Simulation summary

With DFT-PBEsol, we obtain for In3ScO6 [R3] (remark: doubtful) a directionally averaged hole effective mass (harmonic mean) of 2.034 m₀. Calculations on GeZr2O6 [Immm] (lattice fixed to that of HfZr2O6) with revPBE (remark: doubtful) yield a directionally averaged hole effective mass (harmonic mean) of 0.877 m₀. Calculations on LaGaIn2O6 [R3] with DFT-PBE (remark: doubtful) yield a directionally averaged hole effective mass (harmonic mean) of 3.074 m₀. Calculations on ordered GaSe0.5S0.5 [P-6m2] with PBE+D3(BJ) yield a directionally averaged hole effective mass (harmonic mean) of 0.283 m₀. Experiment gives unstrained SiC (α, hexagonal, P63mc) a hole mass of 1 m_e. With GLLB-SC, we obtain for wurtzite SiC (uniaxial [11-20] strain of -2.25%) a directionally averaged hole effective mass (harmonic mean) of 0.653 m₀. With DFT-PBE, we obtain for Mg2Zn2Si4P3N5 [P1] (uniaxial [100] strain of -2%) a directionally averaged hole effective mass (harmonic mean) of 1.391 m₀, a strain energy Es of 4.175 meV atom⁻¹ and a stress along the uniaxial loading direction (positive for tension) of -4.772 GPa. Calculations on TiSiO4 [Cmmm] with TPSS yield a directionally averaged hole effective mass (harmonic mean) of 1.762 m₀, a GH of 150.1 GPa and an aggregate Young's modulus Y (VRH) of 376.7 GPa. With WC, we obtain for NaZnHBr2 [Pmmm] a directionally averaged hole effective mass (harmonic mean) of 0.797 m₀. With PBE+D3, we obtain for Zn4SSeTe2 [Pm] a directionally averaged hole effective mass (harmonic mean) of 0.183 m₀. Calculations on ordered Ge1.5Si1.5N4 [Pm] with GLLB-SC yield a directionally averaged hole effective mass (harmonic mean) of 1.591 m₀. With DFT-PBEsol, we obtain for Al3As2Sb [I-4m2] a directionally averaged hole effective mass (harmonic mean) of 0.206 m₀, a GH of 34.94 GPa, an aggregate Young's modulus Y (VRH) of 88.88 GPa, an elastic constant C11 of 119.1 GPa and an elastic constant C12 of 27.54 GPa. With DFT-PBE, we obtain for Ni2Ti2N3F3 [R3] ((0001) biaxial strain, ε = +1%) (remark: doubtful: the gap is so narrow that the bands may be inverted) a directionally averaged hole effective mass (harmonic mean) of 3.143 m₀. With DFT (LDA), we obtain for ordered SnS1.75Se0.25 [Pm] a directionally averaged hole effective mass (harmonic mean) of 0.631 m₀. Calculations on KLaHf2O6 [Fm-3m] with DFT (r2SCAN) (remark: doubtful) yield a directionally averaged hole effective mass (harmonic mean) of 1.411 m₀. Calculations on a free-standing 2D crystal of In2Ga4Se3S3 with r²SCAN+D3(BJ) yield a directionally averaged hole effective mass (harmonic mean) of 2.547 m₀. Calculations on tetragonal NaNbO3 [P4/mbm] (+1% biaxial strain in the (110) plane) with DFT-PBE (remark: doubtful) yield a directionally averaged hole effective mass (harmonic mean) of 1.701 m₀.